When a peroxide-type STH defect (q = +2) in a-InGaZnO4 (low density, 4.75 g cm⁻³) (average over sites at the VBM) is calculated with HISS (remark: a learned potential made the glass; not checked against measurements, and a related check on crystals missed), the transition level below conduction band (+2/0) is 2.31 eV and the transition level above valence band (+2/0) is 1.16 eV.

When a freestanding ZrO2 membrane with (011) faces and 8 cation layers, derived from the polar oIII polymorph (Pca2_1) (polar along c, each face carrying 5 H2O per 38 Å² surface cell) is calculated with PBEsol on r2SCAN+rVV10 geometries (remark: the same calculation in r2SCAN+rVV10 missed its lab check; includes the effect of the field from its faces' net charge; rough, as the bare film leaves this phase), the energy change from the bare film (per H2O taken up, negative if favorable) is -0.918 eV.

When the reaction SnCl2(g) + SiH4(g) → Sn(SiH3)Cl(g) + HCl(g) is calculated with r2SCAN-D4//ωB97X-D3(BJ) (remark: not checked against measurements), the reaction enthalpy at 298 K is 137.8 kJ/mol.

We ran transition-state theory on HSE06-D3(BJ)//r2SCAN+rVV10 on the reaction AsH3(g) → AsH2* + H* (dissociative adsorption) at the two atoms of one dimer (bare Si and bare Si) on clean (2×1)-reconstructed Si0.75Ge0.25(001) (in-plane supercell area 2.41 nm²) (remark: r2SCAN+rVV10 missed its lab check on barriers; one random arrangement of the alloy) and found that its log10 of the rate of crossing the barrier in s⁻¹ (from the gas at 1 Torr, per free site, 800 °C) is 4.6, its log10 of the rate of crossing the barrier in s⁻¹ (from the gas at 1 Torr, per free site, 1000 °C) is 4.3, its log10 of the rate constant of crossing the barrier in s⁻¹ (from the adsorbed state, 400 °C) is 7.9, its log10 of the rate constant of crossing the barrier in s⁻¹ (from the adsorbed state, 600 °C) is 9.0, its log10 of the rate constant of crossing the barrier in s⁻¹ (from the adsorbed state, 800 °C) is 9.7 and its log10 of the rate constant of crossing the barrier in s⁻¹ (from the adsorbed state, 1000 °C) is 10.2.

We ran optB88-vdW//rev-vdW-DF2 on Si(CH3)3(OC(CF3)(CHC(CF3)(O)))/Ir(111) (remark: the same calculation in rev-vdW-DF2 missed its lab check) and found that its adsorption energy (negative if bound) is -2.15 eV and its formation energy (against CH4(g), SiH4(g), H2O(g), HF(g) and H2(g)) is 7.42 eV.

We ran RPBE + dilute-defect thermodynamics with r2SCAN vibrations on Co vacancy in CoSi (P213) (remark: the same calculation in r2SCAN missed its lab check on diffusion in compounds; the vibrations' electronic state is unsure) and found that its log10 of the equilibrium concentration per lattice site at 400 °C (stoichiometric crystal) is -8.0, its log10 of the equilibrium concentration per lattice site at 400 °C (0.2 at.% excess Co) is -10.8 and its log10 of the equilibrium concentration per lattice site at 400 °C (0.2 at.% excess Si) is -2.4.

We ran HSE on amorphous indium gallium zinc oxide (In:Ga:Zn = 3:1:1 in atomic ratio) with interstitial oxygen (at a site where it rests at charge 0 as a peroxide ion, with O bonded to In at 2.16 Å, In at 2.26 Å, In at 2.42 Å, and O bonded to In at 2.23 Å, In at 2.30 Å, In at 2.35 Å) (remark: a learned potential made the glass; not checked against measurements, and a related check on crystals missed; a single hole may be bound too weakly; one site in one model) and found that its effective correlation energy U is -0.79 eV.

When gaseous HfF4(C2H4) (name: (ethylene)tetrafluorohafnium) is calculated with ωB97X-D3(BJ), the zero-point energy is 1.678 eV.

When the half-reaction [AuCl(OH)(H2O)2]⁺(aq) + 2 e⁻ → [AuCl(OH)]⁻(aq) + 2 H2O is calculated with PBE0-D3(BJ)/SMD//B3LYP-D4 with no outer waters and a literature proton hydration energy (remark: the same calculation in ωB97M-V/SMD missed its lab check; the method's mean absolute error on like measurements is 0.38 V), the standard reduction potential vs SHE is 1.36 V.

When F-43m SiGe containing 2.2×10²⁰ cm⁻³ of B_Si defects (0.926% of Si sites) (ordered alloy, neutral dopants in a periodic supercell, undoped r2SCAN lattice parameters, without SOC) is calculated with r²SCAN (remark: not checked against measurements), the Fermi level below the valence band edge (undoped host with as many holes in jellium) is 0.137 eV.

We ran B3LYP-D4/C-PCM on the fourth transition state in the aqueous cleavage of the Si-N bond of Si(NH2)3-NHSiF3 (a cluster model of silicon nitride) by H3PO4 (3 further explicit waters, etchant at 1 mol/L, associative path; at this point: Si-N breaks) and found that its Si-N distance (bond to the leaving group) is 2.486 Å and its magnitude of the imaginary frequency is 93 cm-1.

We ran PBEsol + Boltzmann transport with a constant mean free path on Ca2LiGe3 (Pnnm) (r2SCAN-relaxed structure, c < a < b) (remark: not checked against measurements) and found that its transverse orbital magnetoresistance Δρ/ρ (averaged over three axes, with field times mean free path at 100 T nm) is 1.1 %, its transverse orbital magnetoresistance Δρ/ρ (averaged over three axes, with field times mean free path at 1000 T nm) is 57 %, its longitudinal orbital magnetoresistance Δρ/ρ (averaged over three axes, with field times mean free path at 100 T nm) is 0.54 % and its longitudinal orbital magnetoresistance Δρ/ρ (averaged over three axes, with field times mean free path at 1000 T nm) is 18 %.

We ran rev-vdW-DF2//r2SCAN+rVV10 on the surface formed by adsorbing HBr on bare InP(110) at an areal density of 6.1 nm⁻² (1.47 nm² slab cell) (remark: a rebuilt layer, which a real surface needn't reach; r2SCAN+rVV10 missed its lab check on level shifts) and found that its shift of the vacuum level from the unmodified surface (against the potential deep in the slab) is 1.48 eV.

When Er on Zn's site in Zn2SnO4 (P4122) (on the 4c site with 4 O neighbours at a mean 1.99 Å) is calculated with HSE (remark: a further charge may be stable; this method missed its lab check), the highest stable charge is 1 e and the lowest stable charge is 0.00 e.

We ran r2SCAN-D4//ωB97X-D3(BJ) on the gas-phase dissociation GaMe(AsH3) → Ga(AsH3) + CH3 (remark: not checked against measurements) and found that its bond dissociation energy at 0 K is 2.33 eV.

We ran LAK on an O vacancy in an W(110)/amorphous Al2O3/W(110) stack with 6.2 more O per nm² (N = 8.8×10¹³ cm⁻², 1.4 Å from the electrode's outermost plane at interface 2, site with 1 Al and 3 W bonds) (remark: one site in one model; only its sign was checked against measurements) and found that its shift of the electron barrier (positive if the effective work function rises) is -0.02 eV.